With r²SCAN+U, we obtain for Ni7 O8 [P-1] a crystal density of 6.28 g/cm3 and a formation energy with respect to competing phases of 42 meV per atom.